DFT results

When silicon phosphide (SiP) (C2/m, No. 12) (+1.5% uniaxial strain along [010]) is calculated with HSE06+D3(BJ), the lowest optical-branch frequency at the BZ center (negative for an imaginary mode) is 101.2 cm⁻¹. When Rh5Ag (P4/mmm) (at 4 GPa) is calculated with HSE06 hybrid DFT (remark: without LO-TO splitting), the highest phonon wavenumber at q = 0 (without LO–TO splitting) is 249 cm⁻¹. When Y2ScPt6Pd3 (C2/m, No. 12) is calculated with SOGGA11, the DOS within ~0.4 eV of EF is 0.700 states/eV per atom. When lanthanum indate (LaInO3) (P63/mmc, No. 194) (-1% uniaxial strain along [11-20]) is calculated with GGA-PBEsol (remark: without LO-TO splitting), the highest phonon wavenumber at q = 0 (without LO–TO splitting) is 618 cm⁻¹.